At the r2SCAN meta-GGA level, V3FeAl2C2 [#156] shows a total magnetic moment per atom of 0.23 μB per atom. At the MACE-MPA-0 (machine-learned potential) level, BaZrGeO5 [#15] shows a Voigt–Reuss–Hill shear modulus of 41.52 GPa, a modulus of elasticity (Hill average) of 110.0 GPa, a νH of 0.325, a polycrystalline P-wave velocity of 5.621 km s⁻¹, an isotropic aggregate VS of 2.865 km s⁻¹ and a θD from the mean sound velocity of 382.2 K. At the GAM level, LaZr2Pb [#63] shows a volume per atom of 29.5 Å3/atom. At the DFT (PBEsol) level, In4SbAs3Si4S4 [R3m] shows an electronic density of states near the Fermi level (within about 0.4 eV) of 0.064 states/eV per atom.